At the G0W0@ωB97X-D3(BJ)//ωB97X-D3(BJ) level, gaseous Ru(Me-amd)(CO)2 (name: dicarbonyl(N,N'-dimethylacetamidinato)ruthenium) (remark: not checked against measurements) shows a binding energy of occupied level 7 (counted from the highest, with levels of like energy grouped) of 10.2 eV, a binding energy of occupied level 8 (counted from the highest, with levels of like energy grouped) of 11.0 eV, a binding energy of occupied level 9 (counted from the highest, with levels of like energy grouped) of 11.9 eV, a binding energy of occupied level 10 (counted from the highest, with levels of like energy grouped) of 13.6 eV, a binding energy of occupied level 11 (counted from the highest, with levels of like energy grouped) of 14.1 eV and a binding energy of occupied level 12 (counted from the highest, with levels of like energy grouped) of 14.5 eV.
At the LAK on r2SCAN geometries level, an O atom (neighbours In at 2.04 Å (which has 5 O), In at 2.06 Å (6 O), In at 2.10 Å (5 O); 2.69 Å from the defect) at an O vacancy (charge 0; the missing O was bonded to 3 In and 1 Ga; nearest metals In at 1.7 Å, Ga at 1.8 Å, In at 2.2 Å, In at 2.6 Å and Ga at 3.0 Å) in amorphous In-Ga-O with In:Ga = 1:1 (remark: such values missed their lab check; a learned potential made the glass) shows a quadrupole coupling C_Q of ¹⁷O of 3.78 MHz and a field-gradient asymmetry η of 0.38.
According to HSE06 on r2SCAN geometries, a Ga atom (bonded to 4 O; 3.54 Å from the defect) at interstitial H (charge -1; as a hydroxyl; nearest metals Zn at 2.4 Å, Ga at 2.4 Å, Ga at 2.4 Å, Zn at 2.5 Å and Ga at 2.6 Å) in amorphous Ga-Zn-O with Ga:Zn = 2:1 (remark: such values missed their lab check; a learned potential made the glass; metals trap two of the electrons; includes a lasting rearrangement of the glass; the sign means little, as η is near 1) has a quadrupole coupling C_Q of ⁷¹Ga of 14.4 MHz.
At the r2SCAN on HSE06 geometries level, a N atom occupying an O lattice site paired with a Mg atom occupying a Hf lattice site (N_{O}–Mg_{Hf}) in monoclinic HfO2 (charge 0, spin 1/2, on the O site with 3 Hf at a mean 2.08 Å, about C1 symmetry, nucleus: O with 1 N at 1.37 Å, 1 Mg at 2.16 Å and 1 Hf at 2.19 Å, 1.37 Å from the atom with the most spin) (remark: in a test radical the isotropic part was over 25% off the all-electron value) shows an isotropic ¹⁷O hyperfine coupling a of -31.2 MHz and an axial ¹⁷O hyperfine coupling b (A∥ = a + 2b) of -31.9 MHz.
According to transition-state theory on rev-vdW-DF2//r2SCAN+rVV10, the etch step (*Ge)2(*GeH)Si(OH) + H2O(g) + H2O(g) → (*Ge)(*GeH)Si(OH)2 + *GeH + H2O(g) (H2O breaking the Si-Ge back bond, with a second H2O as the proton's relay) on Si0.5Ge0.5(100) with coadsorbed OH (on every dimer Si) and H (on every dimer Ge) in an alternating-side pattern along the row (at the Si that starts bonded to O at 1.66, Ge at 2.39, Ge at 2.39 and Ge at 2.46 Å, whose 2.39 Å bond breaks, 1.22 nm² cell) (remark: r2SCAN+rVV10 missed its lab check on barriers; one random arrangement of the alloy) has a log10 of the rate constant of crossing the barrier in s⁻¹ (from the adsorbed state, 25 °C) of -11.7, a log10 of the rate constant of crossing the barrier in s⁻¹ (from the adsorbed state, 250 °C) of -1.9 and a log10 of the rate constant of crossing the barrier in s⁻¹ (from the adsorbed state, 600 °C) of 3.4.
At the transition-state theory on r2SCAN+rVV10 level, the reaction Si-C + CH3OH → Si-OCH3 + H-C of one molecule with one Si-C bond in amorphous silicon oxycarbide with 9% C and no H (modelled as Si42C10O64) (at one 1.93 Å bond picked as typical, with the attacked Si bonded to 2 O and 2 C, and the leaving C to 4 Si at angles of 109°, 113° and 117° to the bond) (remark: not checked against measurements; the glass is a bond-switching model; other bonds change too; no tunnelling or back reaction) shows a log10 of the rate per bond in s⁻¹ (in equilibrium with the gas at 1 bar, 400 °C) of -20.5 and a log10 of the rate per bond in s⁻¹ (in equilibrium with the gas at 1 bar, 900 °C) of -10.2.
At the binary-encounter-Bethe (BEB) theory on G0W0 levels//ωB97X-D3(BJ) level, gaseous Ti(NMe2)3(O2CH) (name: tris(dimethylamido)(formato)titanium) (remark: not checked against measurements) shows an electron-impact ionization rate coefficient (Maxwellian electrons, kT = 2 eV) of 1.2e-15 m³/s, an electron-impact ionization rate coefficient (Maxwellian electrons, kT = 3 eV) of 8.2e-15 m³/s, an electron-impact ionization rate coefficient (Maxwellian electrons, kT = 5 eV) of 4.9e-14 m³/s and an electron-impact ionization rate coefficient (Maxwellian electrons, kT = 10 eV) of 2.5e-13 m³/s.
According to r2SCAN on r2SCAN+rVV10 geometries, intact adsorbed EtSH on wurtzite ZnO(10-10) bearing 11.9 F per nm² after fluorination (coverage 0.75 per nm²) (remark: the surface is metastable, as it has a lower form; a bond of the surface opens) has a shift of the vacuum level by the adsorbate (relative to the adsorbate-free surface) of -1.12 eV.
At the harmonic transition-state theory on r2SCAN+rVV10//rev-vdW-DF2 level, the reaction Co(cyclo[CCHCHCHCH])(Cp)* → Co(Cp)* + cyclo[CCHCHCHCH]* on Al/Co-terminated CoAl(110) (remark: the same calculation in rev-vdW-DF2 missed its lab check on barriers; the energy of spin polarization is rev-vdW-DF2's; an adsorbate's ring lies on the surface, and has nearly left its metal; the program warned about an electronic state; the slab's lower magnetic state isn't used) shows a log10 of the forward rate constant in s⁻¹ (200 °C) of 3.4, a log10 of the forward rate constant in s⁻¹ (300 °C) of 5.2 and a log10 of the forward rate constant in s⁻¹ (400 °C) of 6.4.
At the DFT-PBEsol level, the band of the N-H stretch of NH bonded to C and Ru (one mode per cell) at the reacting site after the step aniline → NHPh* + H* (aniline dissociates at a bond to H) on clean Ru(0001) (1.0 nm² cell) (remark: not checked against measurements; the product may have lower forms) shows an infrared intensity (per cell, field normal to the surface) of 0.5 km/mol.
According to DD-r2SCAN, a N atom occupying an O lattice site (N_{O}) in corundum (Al2O3) (net spin 1 μB at charge +2 and 0 μB at charge +1) (remark: the spin is unsure) has a transition level above valence band (+2/+1) of 2.23 eV and a transition level below conduction band (+2/+1) of 7.92 eV.
At the r2SCAN+rVV10 level, an As atom occupying a Te lattice site (As_{Te}) in CdMg3Te4 (P-43m, No. 215) (an ordered alloy) shows a distance from the As atom to its nearest neighbour, Mg (charge +1) of 2.56 Å, a displacement of the As atom from the lattice site (charge +1) of 0.87 Å, a distance from the As atom to its nearest neighbour, Mg (charge 0) of 2.61 Å and a displacement of the As atom from the lattice site (charge 0) of 0.15 Å.
At the r2SCAN + transition-state theory with a kT/h prefactor level, an intact Ge-O bond near the GeO2/Ge interface on the (001) face (1.4 Å into the amorphous GeO2 from interface 1, total charge 0, reaction: Ge-O + H2 → Ge-H + H-O) (remark: one path at one site in one model; may include a change elsewhere in the stack; not checked against measurements) shows a log10 of the zero-point-corrected forward rate per second (at 125 °C) of -6.5, a log10 of the zero-point-corrected forward rate per second (at 400 °C) of 1.7, a log10 of the zero-point-corrected reverse rate per second (at 125 °C) of -6.7 and a log10 of the zero-point-corrected reverse rate per second (at 400 °C) of 1.5.
At the DFT-r2SCAN level, cleavage through a sheet of Ga on Cu sites in the (100) plane of Cu (Fm-3m, No. 225) (3.92 Ga per nm² or 1 per 4 primitive cells of the plane, neutral cell, cut between atomic planes 1.79 Å apart, with Ga on the relaxed surface after cleaving) shows a work function (of the face with Ga) of 4.54 eV.
According to DFT-HSE06, Sb on Si's site near the interface of pseudomorphic Si0.75Ge0.25 on Si(001) (2.1 Å into the Si0.75Ge0.25 from interface 1, at a site bonded to 4 Si, Fermi level at the VBM of Si0.75Ge0.25, against rhombohedral Sb and Si) (remark: one site in one model; not checked against measurements) has a formation energy (charge +1) of 0.33 eV.
According to optB88-vdW on rev-vdW-DF2 geometries, an ordered monolayer of the alkene C12H7F17 (Ge-H* + R-CH=CH2 → Ge-CH2CH2R*, R = 1H,1H,2H,2H-perfluorodecyl) on Ge(111), with one H on each top Ge atom (2.41 molecules per nm², 1 per cell) (remark: not checked against measurements) has a reaction energy per molecule (from the uncoated surface and the gas, negative if favourable) of -2.31 eV.
According to harmonic transition-state theory on r2SCAN+rVV10//rev-vdW-DF2, the decomposition of surface-bound IrF6 to surface-bound IrF5 and F on Ir(111) with 5.8 coadsorbed CO per nm² (1.03 nm² cell) (remark: the same calculation in rev-vdW-DF2 missed its lab check on clean surfaces' barriers; may be too fast, as any rise to the separated fragments isn't counted) has a log10 of the forward rate constant in s⁻¹ (200 °C) of 11.5, a log10 of the forward rate constant in s⁻¹ (300 °C) of 11.8, a log10 of the forward rate constant in s⁻¹ (400 °C) of 11.9 and a log10 of the reaction probability per collision from the gas (300 °C, if the layer doesn't block it) of 0.0.
According to DFT-r2SCAN, an O atom (bonded to 2 Ga and 1 Zn; 2.73 Å from the defect) at an O vacancy holding one H (charge -1; as H on metal; the missing O was bonded to 2 In, 1 Ga and 1 Zn; nearest metals Zn at 1.9 Å, In at 2.3 Å, In at 2.3 Å, Ga at 2.5 Å and In at 3.4 Å) in amorphous InGaZnO_x (In/Ga/Zn molar ratio 1/2/1) (remark: not checked against measurements; a learned potential made the glass; it may ionize in a larger cell; metals trap two of the electrons, and in HSE06 such forms are almost never as stable as charge +1; without the cell's charged background, about 0.2 eV higher per unit of positive charge; with the core hole its sign may differ) has an initial-state O 1s binding-energy shift (relative to its element's mean in the defect-free film) of 0.09 eV and an initial-state O 1s binding-energy shift (relative to the same atom without the defect) of 0.21 eV.
At the r2SCAN+rVV10//rev-vdW-DF2 level, the reaction MoI4(g) + NH3(g) → MoN(s) + 3/2 H2(g) + 2 I2(g) (remark: this method missed its lab check, putting depositions too far uphill) shows an electronic reaction energy of 1.37 eV, a reaction free energy with each gas at 1 bar (200 °C) of 0.45 eV, a reaction free energy with each gas at 1 bar (300 °C) of 0.33 eV and a reaction free energy with each gas at 1 bar (400 °C) of 0.21 eV.
According to r2SCAN ΔSCF on HSE06 geometries, an O atom (bonded to 3 Al at 1.80 to 1.90 Å; 2.9 Å from the defect's centre; 4.5 Å into the amorphous Al2O3 from the interface) at an O vacancy (charge 0; 1.9 Å into the amorphous Al2O3 from the interface) in a stack of amorphous Al2O3 on β-Ga2O3(-201) (remark: atoms' shifts narrowly missed their lab check; one small model of the interface; the glass has partly ordered) has a core-level O 1s binding-energy shift (relative to the same atom without the defect) of -0.25 eV.
At the r2SCAN+rVV10 level, O3 on clean tetragonal SrTiO3(001) with an outermost TiO2 layer (coverage 0.83 per nm², intact) (remark: the gap nearly closes, so it's sensitive to the cell and method; the real surface's reconstruction is left out) shows an adsorption energy (negative if bound) of -1.20 eV.
According to DFT-r2SCAN, an O atom (bonded to 1 In, 1 Ga and 1 Zn; 2.82 Å from the defect) at an O vacancy with one H 4.8 Å away (charge -1; as H on metal; the missing O was bonded to 1 In and 2 Zn; the metals nearest to the vacant site are In at 1.4 Å, Zn at 2.0 Å, Zn at 2.5 Å, Zn at 3.1 Å and Zn at 3.3 Å) in amorphous In-Ga-Zn oxide (In:Ga:Zn = 1:1:2) (remark: such values missed their lab check; a learned potential made the glass; metals trap two of the electrons, and in HSE06 such forms are almost never as stable as charge +1) has a quadrupole coupling C_Q of ¹⁷O of -4.67 MHz and a field-gradient asymmetry η of 0.89.
According to optB86b-vdW, the AbC AbC stacking configuration of the parallel MgBr2-on-HfSe2 bilayer (sites lettered from the bottom, anions in capitals, strained to a common lattice) (remark: not checked against measurements) has a valence band maximum relative to the vacuum above of -5.587 eV and a conduction band minimum relative to the vacuum above of -4.982 eV.
According to PBEsol ΔSCF on r2SCAN+rVV10 geometries, a surface O atom (bonded to H and Si, and to Al of the adsorbate; donating an H bond to O; level with the adsorbate-free surface's top heavy atom) beside intact adsorbed AlMe3 on α-quartz SiO2(10-10) bearing 7.6 vicinal Si-OH per nm² (coverage 0.76 per nm²) (remark: its lab check passed, but had no case like this) has a core-level O 1s binding energy (from the vacuum level of the adsorbate-free surface, calibrated to one measured line) of 538.80 eV and a core-level O 1s binding-energy shift (relative to the substrate's own line) of 0.72 eV.
According to r2SCAN-D4//ωB97X-D3(BJ), dissociative electron capture by gaseous ZrCl3(NiPr2) to give ZrCl2(NiPr2)⁻ and atomic chlorine (remark: not checked against measurements) has a thermochemical threshold energy at 0 K of 4.51 eV.
At the DFT-r2SCAN level, cleavage through a sheet of Bi on N sites in the (10-10) plane of AlN (P63mc, No. 186) (wurtzite structure, 1.62 Bi per nm² or 1 per 4 primitive cells of the plane, neutral cell, cut between atomic planes 1.79 Å apart, with Al and N outermost on both sides, with Bi on the relaxed surface after cleaving) shows a Bader charge of Bi of -1.62 e, a shortest Bi-Al distance of 2.61 Å and a height of Bi above the outermost host atom of 1.48 Å.
According to ωB97M-V/SMD//B3LYP-D4, HF2⁻ attack on an Al(NH2)2(NH3)-NHAl(NH2)2(NH3) cluster representing AlN with Al–N bond rupture in aqueous medium (3 further explicit waters, etchant at 1 mol/L, a path on which the metal first binds the new group) (remark: this method missed its lab check; the metal has fewer neighbors than in many solids, so may react far more easily than its film; the metal may hold too few waters; ωB97M-V's barriers on metals are below measured ones; forms with a further bridge, which can be much lower, were left out) has a gas-phase electronic part of the Gibbs energy barrier at 25 °C of 56.8 kJ/mol, a continuum solvation part of the Gibbs energy barrier at 25 °C of -10.3 kJ/mol, a zero-point part of the Gibbs energy barrier at 25 °C of -3.5 kJ/mol, a thermal enthalpy part of the Gibbs energy barrier at 25 °C of -0.5 kJ/mol and an entropic (-TΔS) part of the Gibbs energy barrier at 25 °C of 1.2 kJ/mol.
At the DLPNO-CCSD(T)/CBS//B3LYP-D4 plus ωB97M-V/SMD solvation level, F⁻ attack on a Si(OH)F2-GeH3 cluster representing SiGe with Si–Ge bond rupture in aqueous medium (3 further explicit waters, etchant at 1 mol/L, associative path) (remark: this method missed its lab check) shows a Gibbs energy of the reactant complex relative to the separated reactants (25 °C) of 18.6 kJ/mol, a Gibbs energy of the first intermediate relative to the separated reactants (adduct, 25 °C) of -7.6 kJ/mol, a Gibbs energy of the second transition state relative to the separated reactants (Si-Ge breaks, 25 °C) of 39.7 kJ/mol, a Gibbs energy of the second intermediate relative to the separated reactants (with the bond broken and a new group on the center, 25 °C) of 20.8 kJ/mol, a Gibbs energy of the third intermediate relative to the separated reactants (with the bond broken and a new group on the center, 25 °C) of 37.1 kJ/mol and a Gibbs energy of the product complex relative to the separated reactants (25 °C) of -107.3 kJ/mol.
According to DD-RSH-CAM, a Bi atom occupying an In lattice site (Bi_{In}) in Al3InP4 (P-43m, No. 215) (an ordered alloy) has a highest stable charge of 2 e and a lowest stable charge of 0.00 e.
According to r2SCAN ΔSCF on r2SCAN+rVV10 geometries, an N atom (bonded to 2 C and Hf; one of 2 alike) of intact adsorbed Hf(NMe2)4 on bare GaAs(110) (coverage 0.74 per nm²) (remark: its lab check passed, but had no case like this) has a core-level N 1s binding energy (from the vacuum level of the adsorbate-free surface, calibrated to one measured line) of 403.15 eV.
At the G0W0@ωB97X-D3(BJ)//ωB97X-D3(BJ) level, gaseous Rh(allyl)(CO)2 (name: (allyl)dicarbonylrhodium) (remark: not checked against measurements) shows a binding energy of occupied level 13 (counted from the highest, with levels of like energy grouped) of 18.9 eV, a binding energy of occupied level 14 (counted from the highest, with levels of like energy grouped) of 22.0 eV, a binding energy of occupied level 15 (counted from the highest, with levels of like energy grouped) of 25.6 eV and a binding energy of occupied level 16 (counted from the highest, with levels of like energy grouped) of 34.6 eV.
At the transition-state theory with Eckart tunneling on ωB97M-V//ωB97X-D3(BJ) level, the gas-phase ligand exchange MoO2(acac)2 + SiH2Cl2 → MoO2(acac)Cl + SiH2ClOC(CH3)(CHC(CH3)(O)) (acac: acetylacetonate) (remark: not checked against measurements; part of the path wasn't followed, so the barrier may be higher) shows a log10 of the reaction probability per collision (100 °C, high-pressure limit) of -18.4, a log10 of the reaction probability per collision (200 °C, high-pressure limit) of -15.9, a log10 of the reaction probability per collision (300 °C, high-pressure limit) of -14.3 and a log10 of the reaction probability per collision (400 °C, high-pressure limit) of -13.1.